Relaxed structures from a DFT study of these cases:
- rutile TiO2 with 1 Y for Ti and 1 V for Ti in 16 formula units; lowest arrangement found, stress-free
- anatase TiO2 with 1 Y for Ti and 1 V for Ti in 16 formula units; lowest arrangement found, stress-free
- α-PbO2-type TiO2 with 1 Y for Ti and 1 V for Ti in 16 formula units; lowest arrangement found, stress-free

They can include metastable forms, forms that only their symmetry keeps from distorting, and reference structures, such as a clean host or a free molecule. Many lattices were held, and may come from another functional. Learned potentials proposed many of the starting structures, and made any amorphous part.

A crystal, started in the rutile structure (Ti14VYO32), loosely relaxed in PBEsol with the lattice free:
{"group": "Cm", "cell": {"a": 12.987, "b": 11.889, "c": 9.234, "beta": 134.68}, "sites": [["O", "2a", 0.2624, 0.5, 0.3104], ["O", "2a", 0.2702, 0, 0.7992], ["O", "2a", 0.2786, 0, 0.3069], ["O", "2a", 0.2865, 0.5, 0.8325], ["O", "2a", 0.4494, 0.5, 0.6894], ["O", "2a", 0.4567, 0, 0.1746], ["O", "2a", 0.4731, 0, 0.6964], ["O", "2a", 0.4772, 0.5, 0.2122], ["O", "4b", 0.0212, 0.3728, 0.9987], ["O", "4b", 0.0251, 0.1159, 0.5036], ["O", "4b", 0.0252, 0.1263, 0.0076], ["O", "4b", 0.0266, 0.3666, 0.5027], ["O", "4b", 0.2122, 0.1227, 0.9927], ["O", "4b", 0.2185, 0.1138, 0.5023], ["O", "4b", 0.2213, 0.378, 0.0097], ["O", "4b", 0.2275, 0.3417, 0.4987], ["O", "4b", 0.2703, 0.2504, 0.8057], ["O", "4b", 0.279, 0.2471, 0.305], ["O", "4b", 0.464, 0.2514, 0.1947], ["O", "4b", 0.475, 0.2473, 0.6985], ["Ti", "2a", 0.1259, 0.5, 0.0167], ["Ti", "2a", 0.1266, 0, 0.0196], ["Ti", "4b", 0.1099, 0.2447, 0.4843], ["Ti", "4b", 0.1274, 0.2498, 0.0166], ["Ti", "4b", 0.3606, 0.12, 0.9864], ["Ti", "4b", 0.3622, 0.3675, 0.9904], ["Ti", "4b", 0.3817, 0.3722, 0.5129], ["Ti", "4b", 0.3892, 0.1249, 0.5129], ["V", "2a", 0.1176, 0, 0.4732], ["Y", "2a", 0.1511, 0.5, 0.5036]]}

A crystal, started in the rutile structure (Ti14VYO32), loosely relaxed in PBEsol with the lattice free:
{"group": "Cm", "cell": {"a": 11.891, "b": 13.001, "c": 8.86, "beta": 132.03}, "sites": [["O", "2a", 0.0836, 0.5, 0.1658], ["O", "2a", 0.1017, 0, 0.2024], ["O", "2a", 0.1526, 0.5, 0.8059], ["O", "2a", 0.156, 0, 0.8064], ["O", "2a", 0.348, 0.5, 0.1951], ["O", "2a", 0.3488, 0, 0.1956], ["O", "2a", 0.3954, 0, 0.7876], ["O", "2a", 0.4153, 0.5, 0.8286], ["O", "4b", 0.0998, 0.2493, 0.6969], ["O", "4b", 0.1036, 0.398, 0.4991], ["O", "4b", 0.1217, 0.3476, 0.9931], ["O", "4b", 0.128, 0.1528, 0.0045], ["O", "4b", 0.1361, 0.0966, 0.4992], ["O", "4b", 0.1529, 0.2575, 0.3063], ["O", "4b", 0.3475, 0.2568, 0.6931], ["O", "4b", 0.3652, 0.0973, 0.4974], ["O", "4b", 0.3734, 0.1523, 0.9936], ["O", "4b", 0.378, 0.3472, 0.0044], ["O", "4b", 0.3965, 0.3976, 0.5009], ["O", "4b", 0.4008, 0.2505, 0.3026], ["Ti", "2a", 0.011, 0, 0.5163], ["Ti", "2a", 0.1287, 0, 0.0167], ["Ti", "2a", 0.1386, 0.5, 0.0106], ["Ti", "2a", 0.3719, 0, 0.0103], ["Ti", "2a", 0.388, 0.5, 0.015], ["Ti", "2a", 0.4972, 0, 0.5184], ["Ti", "4b", 0.1124, 0.2567, 0.4895], ["Ti", "4b", 0.2403, 0.2499, 0.9852], ["Ti", "4b", 0.364, 0.2504, 0.488], ["Ti", "4b", 0.4896, 0.2495, 0.9837], ["V", "2a", 0.2568, 0, 0.5282], ["Y", "2a", 0.2476, 0.5, 0.4972]]}

A crystal, started in the rutile structure (Ti14VYO32), loosely relaxed in PBEsol with the lattice free:
{"group": "Cm", "cell": {"a": 11.908, "b": 13.167, "c": 8.805, "beta": 132.51}, "sites": [["O", "2a", 0.02, 0.5, 0.7949], ["O", "2a", 0.0344, 0, 0.7919], ["O", "2a", 0.2191, 0.5, 0.1953], ["O", "2a", 0.2519, 0, 0.2093], ["O", "2a", 0.2536, 0.5, 0.7832], ["O", "2a", 0.2771, 0, 0.7992], ["O", "2a", 0.4534, 0.5, 0.2061], ["O", "2a", 0.4774, 0, 0.1983], ["O", "4b", 0.005, 0.4031, 0.495], ["O", "4b", 0.0232, 0.2508, 0.2987], ["O", "4b", 0.2183, 0.2467, 0.686], ["O", "4b", 0.238, 0.096, 0.4803], ["O", "4b", 0.2452, 0.1528, 0.992], ["O", "4b", 0.2468, 0.3485, 0.9898], ["O", "4b", 0.2475, 0.4024, 0.5031], ["O", "4b", 0.2741, 0.2522, 0.2982], ["O", "4b", 0.4667, 0.2454, 0.6849], ["O", "4b", 0.4945, 0.3354, 0.99], ["O", "4b", 0.4968, 0.4013, 0.4999], ["O", "4b", 0.4974, 0.1482, 0.9949], ["Ti", "2a", 0.1129, 0, 0.4949], ["Ti", "2a", 0.2384, 0.5, 0.0027], ["Ti", "2a", 0.2514, 0, 0.9979], ["Ti", "2a", 0.3608, 0, 0.5001], ["Ti", "2a", 0.3638, 0.5, 0.5072], ["Ti", "2a", 0.4938, 0, 0.0031], ["Ti", "4b", 0.1126, 0.2555, 0.9914], ["Ti", "4b", 0.2397, 0.2547, 0.492], ["Ti", "4b", 0.3623, 0.2476, 0.9917], ["Ti", "4b", 0.4906, 0.2596, 0.4925], ["V", "2a", 0.1109, 0.5, 0.5139], ["Y", "2a", 0.0065, 0, 0.016]]}

A crystal, started in the rutile structure (Ti14VYO32), relaxed in PBEsol with the lattice free:
{"group": "Cm", "cell": {"a": 11.888, "b": 12.98, "c": 8.865, "beta": 131.95}, "sites": [["O", "2a", 0.092, 0.5, 0.1861], ["O", "2a", 0.0989, 0, 0.1916], ["O", "2a", 0.1494, 0, 0.7984], ["O", "2a", 0.1697, 0.5, 0.8323], ["O", "2a", 0.3396, 0, 0.1742], ["O", "2a", 0.3514, 0.5, 0.2058], ["O", "2a", 0.4034, 0, 0.8022], ["O", "2a", 0.4038, 0.5, 0.7996], ["O", "4b", 0.0985, 0.2573, 0.6917], ["O", "4b", 0.1202, 0.099, 0.497], ["O", "4b", 0.1238, 0.1525, 0.9934], ["O", "4b", 0.1281, 0.3468, 0.0031], ["O", "4b", 0.1523, 0.251, 0.3033], ["O", "4b", 0.155, 0.4008, 0.5023], ["O", "4b", 0.3492, 0.2497, 0.696], ["O", "4b", 0.3566, 0.1025, 0.498], ["O", "4b", 0.3715, 0.1532, 0.9923], ["O", "4b", 0.3753, 0.403, 0.5001], ["O", "4b", 0.3794, 0.3477, 0.0052], ["O", "4b", 0.4055, 0.243, 0.3074], ["Ti", "2a", 0.0033, 0, 0.5166], ["Ti", "2a", 0.1274, 0.5, 0.009], ["Ti", "2a", 0.1342, 0, 0.009], ["Ti", "2a", 0.2467, 0, 0.4994], ["Ti", "2a", 0.3807, 0, 0.9964], ["Ti", "2a", 0.3811, 0.5, 0.0282], ["Ti", "4b", 0.1192, 0.2448, 0.4881], ["Ti", "4b", 0.2416, 0.2503, 0.9809], ["Ti", "4b", 0.3648, 0.2483, 0.4848], ["Ti", "4b", 0.4914, 0.2503, 0.9812], ["V", "2a", 0.271, 0.5, 0.5369], ["Y", "2a", 0.0056, 0.5, 0.5049]]}

A crystal, started in the rutile structure (32 O, 14 Ti, 1 V and 1 Y atoms), relaxed in r2SCAN+rVV10 with the lattice free:
48
Lattice="4.6409 4.6404 5.9601 4.6496 4.6489 -5.9735 -4.5802 4.5881 -5.9667" pbc="T T T"
O 0.98 8.348 -10.466
Ti 0.003 9.152 -8.973
Ti 2.36 6.908 -7.557
Ti -2.258 6.816 -7.469
O 0.932 8.299 -7.483
O 1.425 5.997 -5.983
O 3.179 7.735 -6.007
Ti 0.001 9.144 -5.995
Y 4.612 9.378 -6.015
O 1.582 10.573 -6.002
O 3.367 12.345 -6.013
Ti 4.653 13.785 -6
Ti 0.077 4.714 -5.911
O 0.919 3.726 -4.481
O -0.859 5.512 -4.494
O 3.726 5.491 -4.52
Ti 2.407 6.958 -4.546
O 0.94 8.294 -4.504
Ti 2.322 11.488 -4.454
O 5.597 8.326 -4.333
O 3.712 10.205 -4.227
O -1.404 3.151 -2.981
O 3.226 3.242 -2.996
V 0.209 4.758 -3.011
O 1.434 5.986 -3.037
O 6.044 6.056 -3.016
O 3.264 7.809 -3.033
Ti 0.004 9.142 -3.008
Ti 4.691 9.238 -2.967
O 6.102 10.648 -3.028
O -0.884 5.543 -1.884
O 0.934 3.727 -1.801
O 3.79 5.557 -1.516
Ti 6.864 6.975 -1.524
O 0.99 8.339 -1.531
O 5.575 8.337 -1.464
O 3.758 10.152 -1.47
Ti 2.494 7.047 -1.415
O 1.371 1.466 -0.031
O 3.164 3.266 -0.04
O 1.591 6.143 -0.048
O 3.317 7.887 -0.002
Ti 2.229 2.288 1.502
O 3.79 5.54 1.453
Ti 2.414 6.963 1.503
O 3.217 3.243 2.954
O 6.028 6.063 2.972
O 3.724 5.476 4.465

A crystal, started in the rutile structure (32 O, 14 Ti, 1 V and 1 Y atoms), relaxed in LDA with the lattice free:
48
Lattice="4.592 4.5895 5.8977 4.5976 4.5928 -5.9046 -4.551 4.5519 -5.9002" pbc="T T T"
O 0.957 8.245 -10.34
Ti 0.015 9.087 -8.869
Ti 2.335 6.828 -7.458
Ti -2.255 6.787 -7.396
O 0.917 8.206 -7.405
Ti 0.022 4.678 -5.852
O 1.4 5.933 -5.916
O 3.149 7.646 -5.937
Ti 0.021 9.068 -5.923
Y 4.457 9.36 -5.937
O 1.559 10.439 -5.931
O 3.326 12.181 -5.934
O 3.681 5.412 -4.474
Ti 2.365 6.859 -4.486
O 0.892 3.682 -4.424
O -0.878 5.467 -4.442
O 0.925 8.205 -4.44
O 5.509 8.252 -4.328
O 3.635 10.112 -4.12
O -1.374 3.126 -2.952
V 0.177 4.676 -2.978
O 1.416 5.913 -2.996
O 5.955 5.99 -2.988
O 3.236 7.71 -2.996
Ti 0.016 9.082 -2.971
O 6.041 10.518 -2.99
O 3.171 3.217 -2.949
Ti 4.639 9.122 -2.923
O -0.917 5.503 -1.894
O 0.893 3.695 -1.733
O 3.755 5.489 -1.486
Ti 6.803 6.912 -1.52
O 0.967 8.24 -1.517
O 3.697 10.052 -1.451
Ti 2.449 6.947 -1.411
O 5.507 8.247 -1.43
O 1.352 1.421 -0.03
O 3.14 3.218 -0.033
O 1.566 6.052 -0.041
O 3.267 7.8 -0.001
Ti 0.038 9.079 -0.021
O 3.757 5.478 1.432
Ti 2.209 2.308 1.465
Ti 2.38 6.875 1.489
Ti 6.839 6.858 1.485
O 3.166 3.217 2.918
O 5.939 6.001 2.953
O 3.682 5.404 4.429

A crystal, started in the columbite structure (32 O, 14 Ti, 1 V and 1 Y atoms), loosely relaxed in PBEsol with the lattice free:
48
Lattice="4.5907 5.5193 -0.024 4.5873 -5.5164 -0.0297 0.058 -0.0052 -9.8012" pbc="T T T"
O 3.389 -3.41 -9.449
O 3.576 -0.629 -9.373
O 8.181 -0.649 -9.438
O 3.389 2.107 -9.341
Ti 2.303 -1.807 -8.657
Ti 4.638 -4.528 -8.605
Ti 6.931 -1.763 -8.61
Ti 4.671 0.993 -8.606
O 5.907 -3.421 -7.829
O 1.139 -0.64 -7.794
O 5.664 -0.657 -7.713
O 5.925 2.108 -7.74
O 3.453 -2.052 -6.962
O 3.656 0.629 -6.958
O 8.202 0.682 -7.028
O 3.38 3.426 -6.953
V 4.578 -1.032 -6.177
Ti 2.414 1.747 -6.22
Ti 4.702 4.54 -6.203
Ti 6.897 1.682 -6.096
O 5.697 -2.147 -5.544
O 5.934 3.364 -5.365
O 1.192 0.678 -5.334
O 5.743 0.542 -5.232
O 8.389 -0.534 -4.708
O 3.6 -0.705 -4.611
O 3.401 2.049 -4.592
O 3.384 -3.424 -4.516
Ti 4.687 -4.558 -3.783
Ti 2.31 -1.812 -3.69
Y 6.906 -1.658 -3.718
Ti 4.556 0.967 -3.627
O 1.081 -0.692 -2.862
O 5.849 2.117 -2.895
O 5.814 -3.459 -2.815
O 5.429 -0.526 -2.727
O 8.084 0.565 -2.18
O 3.322 -2.15 -2.061
O 3.453 0.663 -2.049
O 3.442 3.337 -1.884
Ti 6.908 1.736 -1.301
Ti 4.518 -0.978 -1.198
Ti 2.272 1.799 -1.185
Ti 4.587 4.57 -1.245
O 5.826 -2.075 -0.404
O 1.02 0.667 -0.392
O 5.634 0.681 -0.385
O 5.855 3.416 -0.425

A crystal, started in the columbite structure (32 O, 14 Ti, 1 V and 1 Y atoms), loosely relaxed in PBEsol with the lattice free:
48
Lattice="4.5922 5.5303 -0.0204 4.5664 -5.5089 -0.0286 0.0528 -0.0073 -9.8204" pbc="T T T"
O 8.437 -0.508 -9.674
O 3.423 2.014 -9.613
O 3.385 -3.448 -9.463
O 3.587 -0.724 -9.469
Ti 2.318 -1.827 -8.659
Y 6.943 -1.676 -8.698
Ti 4.596 -4.589 -8.594
Ti 4.591 0.909 -8.582
O 5.836 -3.477 -7.782
O 1.082 -0.713 -7.798
O 5.845 2.086 -7.832
O 5.472 -0.549 -7.67
O 8.089 0.578 -7.119
O 3.335 -2.165 -7.004
O 3.482 0.641 -6.992
O 3.46 3.319 -6.828
Ti 4.517 -1 -6.157
Ti 6.862 1.783 -6.204
Ti 4.642 4.512 -6.153
Ti 2.299 1.787 -6.149
O 5.882 3.37 -5.36
O 5.818 -2.103 -5.339
O 1.046 0.635 -5.339
O 5.631 0.674 -5.331
O 3.347 -3.444 -4.584
O 8.131 -0.655 -4.575
O 3.527 -0.65 -4.514
O 3.34 2.081 -4.493
Ti 4.61 -4.558 -3.756
Ti 6.873 -1.776 -3.759
Ti 4.622 0.974 -3.753
Ti 2.339 -1.838 -3.71
O 5.891 -3.462 -2.913
O 1.089 -0.678 -2.946
O 5.618 -0.661 -2.907
O 5.844 2.07 -2.871
O 8.173 0.662 -2.158
O 3.337 -2.148 -2.117
O 3.501 0.678 -2.084
O 3.356 3.398 -2.112
Ti 4.637 4.48 -1.387
Ti 4.59 -1.029 -1.28
V 2.325 1.714 -1.295
Ti 6.895 1.712 -1.262
O 5.751 -2.239 -0.666
O 1.25 0.675 -0.522
O 5.872 3.36 -0.483
O 5.69 0.531 -0.38

A crystal, started in the columbite structure (32 O, 14 Ti, 1 V and 1 Y atoms), loosely relaxed in PBEsol with the lattice free:
48
Lattice="4.5801 5.5221 -0.026 4.5809 -5.5228 -0.0311 0.0617 -0.0047 -9.8119" pbc="T T T"
O 8.115 -0.545 -9.552
O 3.484 -0.645 -9.402
O 3.359 2.173 -9.405
O 3.49 -3.303 -9.215
Ti 6.883 -1.719 -8.712
Ti 4.687 -4.522 -8.607
Ti 2.329 -1.791 -8.556
Ti 4.548 0.996 -8.546
O 5.921 -3.381 -7.772
O 5.66 -0.688 -7.751
O 5.859 2.083 -7.777
O 1.035 -0.653 -7.691
O 8.173 0.634 -7.005
O 3.46 3.477 -6.971
O 3.326 -2.095 -6.89
O 3.55 0.643 -6.933
Ti 6.951 1.729 -6.214
V 4.611 4.499 -6.18
Ti 4.615 -0.98 -6.142
Ti 2.302 1.781 -6.109
O 1.106 0.625 -5.357
O 5.768 3.484 -5.433
O 5.889 -2.098 -5.319
O 5.67 0.656 -5.342
O 8.193 -0.672 -4.67
O 3.366 -3.418 -4.563
O 3.595 -0.655 -4.534
O 3.347 2.128 -4.526
Ti 4.666 -4.528 -3.769
Ti 4.61 0.998 -3.753
Ti 2.367 -1.787 -3.683
Ti 6.905 -1.732 -3.696
O 5.779 2.211 -3.086
O 5.873 -3.353 -2.909
O 1.159 -0.645 -2.895
O 5.711 -0.564 -2.806
O 8.314 0.521 -2.301
O 3.386 -2.031 -2.136
O 3.557 0.706 -2.073
O 3.363 3.422 -2.072
Ti 2.316 1.818 -1.257
Ti 4.639 4.583 -1.31
Ti 4.542 -0.889 -1.202
Y 6.892 1.68 -1.248
O 5.815 -2.078 -0.443
O 1.045 0.714 -0.404
O 5.787 3.491 -0.354
O 5.422 0.541 -0.26

A crystal, started in the columbite structure (32 O, 14 Ti, 1 V and 1 Y atoms), loosely relaxed in PBEsol with the lattice free:
48
Lattice="4.5727 5.5107 0.0266 4.5896 -5.5247 0.0307 -0.0619 0.0035 -9.8132" pbc="T T T"
O 3.24 -3.433 -9.411
O 3.444 -0.675 -9.403
O 8.066 -0.632 -9.377
O 3.234 2.096 -9.4
Ti 4.543 -4.502 -8.598
Ti 2.142 -1.769 -8.623
Ti 6.851 -1.783 -8.551
Ti 4.489 0.947 -8.606
O 5.647 -0.585 -7.938
O 0.922 -0.61 -7.757
O 5.687 2.057 -7.68
O 5.685 -3.348 -7.638
O 3.031 -2.241 -7.067
O 3.445 0.696 -7.008
O 7.942 0.685 -6.876
O 3.268 3.449 -6.947
V 6.794 1.764 -6.179
Y 4.537 -1.114 -6.126
Ti 2.279 1.796 -6.082
Ti 4.558 4.512 -6.065
O 0.986 0.642 -5.325
O 5.7 0.767 -5.271
O 5.772 3.427 -5.261
O 5.991 -2.252 -5.109
O 3.342 -3.339 -4.638
O 3.403 2.077 -4.483
O 8.107 -0.629 -4.438
O 3.432 -0.571 -4.314
Ti 4.552 -4.497 -3.688
Ti 2.252 -1.779 -3.641
Ti 6.9 -1.793 -3.593
Ti 4.527 0.966 -3.569
O 5.822 -3.452 -2.788
O 5.614 -0.672 -2.822
O 1.009 -0.631 -2.841
O 5.837 2.086 -2.823
O 3.326 -2.115 -2.042
O 8.105 0.648 -2.038
O 3.53 0.667 -1.982
O 3.344 3.383 -2.001
Ti 4.586 -1.009 -1.195
Ti 2.28 1.813 -1.209
Ti 6.853 1.768 -1.202
Ti 4.558 4.559 -1.218
O 5.819 -2.121 -0.378
O 1.027 0.669 -0.363
O 5.59 0.651 -0.43
O 5.77 3.385 -0.391

A crystal, started in the columbite structure (Ti14VYO32), loosely relaxed in PBEsol with the lattice free:
{"group": "C2", "cell": {"a": 9.153, "b": 11.041, "c": 9.823, "beta": 90.74}, "sites": [["O", "4c", 0.1105, 0.5572, 0.4222], ["O", "4c", 0.1108, 0.9434, 0.168], ["O", "4c", 0.1131, 0.0594, 0.4126], ["O", "4c", 0.1132, 0.9407, 0.6641], ["O", "4c", 0.114, 0.4373, 0.6564], ["O", "4c", 0.1154, 0.0584, 0.9166], ["O", "4c", 0.1198, 0.5635, 0.9075], ["O", "4c", 0.1218, 0.4479, 0.1872], ["O", "4c", 0.1244, 0.6901, 0.1692], ["O", "4c", 0.1246, 0.313, 0.4203], ["O", "4c", 0.1288, 0.1984, 0.1574], ["O", "4c", 0.1347, 0.806, 0.422], ["O", "4c", 0.1367, 0.8137, 0.9155], ["O", "4c", 0.1392, 0.1865, 0.6627], ["O", "4c", 0.1431, 0.6906, 0.6643], ["O", "4c", 0.1582, 0.297, 0.8979], ["Ti", "2a", 0, 0.9161, 0], ["Ti", "2b", 0, 0.9135, 0.5], ["Ti", "4c", 0.0003, 0.0925, 0.2492], ["Ti", "4c", 0.0043, 0.5874, 0.7468], ["Ti", "4c", 0.2416, 0.8369, 0.2557], ["Ti", "4c", 0.2445, 0.8382, 0.7532], ["Ti", "4c", 0.2458, 0.6569, 0.4978], ["Ti", "4c", 0.2466, 0.6631, 0.0066], ["V", "2b", 0, 0.4053, 0.5], ["Y", "2a", 0, 0.401, 0]]}

A crystal, started in the columbite structure (32 O, 14 Ti, 1 V and 1 Y atoms), relaxed in PBEsol with the lattice free:
48
Lattice="4.5845 5.5259 -0.0281 4.5729 -5.5163 -0.0324 0.0653 -0.0038 -9.817" pbc="T T T"
O 3.863 -0.485 -9.739
O 3.478 -3.436 -9.537
O 8.218 -0.665 -9.515
O 3.431 2.148 -9.485
Ti 4.723 1.017 -8.672
Ti 4.662 -4.53 -8.641
Ti 6.993 -1.761 -8.637
Y 2.42 -1.613 -8.644
O 5.907 -3.363 -7.856
O 5.688 -0.649 -7.867
O 5.876 2.111 -7.773
O 0.938 -0.491 -7.644
O 3.553 0.603 -7.136
O 8.103 0.701 -7.03
O 3.393 3.434 -7.016
O 3.507 -2.157 -6.822
Ti 4.679 -0.934 -6.179
Ti 2.338 1.774 -6.197
Ti 6.966 1.838 -6.184
Ti 4.589 4.623 -6.156
O 5.923 -2.083 -5.377
O 5.684 0.697 -5.369
O 5.888 3.498 -5.359
O 1.099 0.72 -5.318
O 3.614 -0.603 -4.567
O 3.407 2.149 -4.601
O 3.385 -3.373 -4.497
O 8.143 -0.589 -4.549
Ti 6.944 -1.777 -3.768
Ti 2.33 -1.722 -3.784
Ti 4.68 1.037 -3.778
Ti 4.628 -4.496 -3.706
O 5.933 2.15 -2.979
O 5.904 -3.392 -2.908
O 1.121 -0.62 -2.897
O 5.698 -0.602 -2.896
O 3.632 0.71 -2.161
O 3.517 -1.991 -2.109
O 8.211 0.704 -2.14
O 3.373 3.424 -2.113
V 4.7 -0.982 -1.352
Ti 2.399 1.745 -1.298
Ti 6.904 1.807 -1.306
Ti 4.618 4.578 -1.31
O 5.826 3.376 -0.675
O 5.827 -2.04 -0.549
O 5.765 0.689 -0.492
O 1.165 0.608 -0.357

A crystal, started in the columbite structure (32 O, 14 Ti, 1 V and 1 Y atoms), loosely relaxed in r2SCAN+rVV10 with the lattice free:
48
Lattice="4.5824 5.5242 -0.0294 4.5738 -5.5171 -0.0328 0.067 -0.0031 -9.8302" pbc="T T T"
O 3.868 -0.482 -9.766
O 3.486 -3.428 -9.551
O 8.217 -0.662 -9.528
O 3.435 2.151 -9.501
Ti 4.656 -4.528 -8.653
Y 2.422 -1.596 -8.655
Ti 4.732 1.019 -8.688
Ti 6.995 -1.762 -8.649
O 5.903 -3.361 -7.865
O 5.691 -0.647 -7.878
O 5.869 2.117 -7.783
O 0.936 -0.484 -7.644
O 3.547 0.593 -7.155
O 8.092 0.693 -7.042
O 3.393 3.426 -7.028
O 3.513 -2.162 -6.834
Ti 4.682 -0.939 -6.187
Ti 2.338 1.768 -6.21
Ti 6.964 1.837 -6.193
Ti 4.586 4.62 -6.164
O 5.919 -2.088 -5.38
O 5.685 0.693 -5.377
O 5.884 3.493 -5.365
O 1.1 0.716 -5.321
O 3.611 -0.599 -4.577
O 8.139 -0.588 -4.556
O 3.411 2.151 -4.612
O 3.39 -3.368 -4.506
Ti 6.945 -1.781 -3.773
Ti 2.33 -1.718 -3.79
Ti 4.678 1.038 -3.784
Ti 4.628 -4.494 -3.712
O 5.93 2.153 -2.982
O 5.902 -3.39 -2.91
O 1.127 -0.615 -2.897
O 5.701 -0.601 -2.898
O 3.63 0.708 -2.169
O 3.521 -1.996 -2.112
O 8.208 0.7 -2.145
O 3.377 3.419 -2.12
V 4.704 -0.988 -1.356
Ti 2.401 1.74 -1.299
Ti 6.906 1.807 -1.311
Ti 4.618 4.573 -1.314
O 5.818 3.37 -0.672
O 5.824 -2.047 -0.551
O 5.774 0.686 -0.493
O 1.171 0.599 -0.351

A crystal, started in the columbite structure (32 O, 14 Ti, 1 V and 1 Y atoms), loosely relaxed in LDA with the lattice free:
48
Lattice="4.5492 5.4634 -0.0316 4.5409 -5.4566 -0.034 0.0708 -0.0021 -9.7454" pbc="T T T"
O 3.842 -0.477 -9.676
O 3.458 -3.386 -9.469
O 8.164 -0.651 -9.447
O 3.411 2.13 -9.417
Ti 4.618 -4.484 -8.571
Ti 6.944 -1.75 -8.582
Y 2.41 -1.579 -8.578
Ti 4.703 1.005 -8.621
O 5.869 -3.323 -7.804
O 5.65 -0.639 -7.817
O 5.838 2.096 -7.72
O 0.934 -0.482 -7.581
O 3.529 0.587 -7.097
O 8.042 0.684 -6.985
O 3.369 3.385 -6.965
O 3.488 -2.139 -6.773
Ti 2.326 1.755 -6.161
Ti 4.653 -0.914 -6.14
Ti 6.915 1.827 -6.141
Ti 4.554 4.569 -6.108
O 5.885 -2.065 -5.346
O 1.091 0.708 -5.278
O 5.644 0.686 -5.336
O 5.847 3.451 -5.324
O 3.382 2.127 -4.569
O 3.361 -3.332 -4.464
O 3.593 -0.594 -4.538
O 8.087 -0.58 -4.515
Ti 2.32 -1.707 -3.751
Ti 4.645 1.019 -3.752
Ti 4.597 -4.455 -3.686
Ti 6.895 -1.773 -3.744
O 5.893 2.129 -2.962
O 5.866 -3.351 -2.891
O 1.115 -0.609 -2.871
O 5.658 -0.596 -2.882
O 3.487 -1.977 -2.099
O 3.611 0.694 -2.146
O 8.153 0.696 -2.127
O 3.349 3.383 -2.096
V 4.671 -0.965 -1.349
Ti 2.377 1.728 -1.286
Ti 6.859 1.797 -1.304
Ti 4.583 4.538 -1.3
O 5.783 3.334 -0.671
O 5.793 -2.027 -0.549
O 5.723 0.671 -0.498
O 1.158 0.597 -0.348
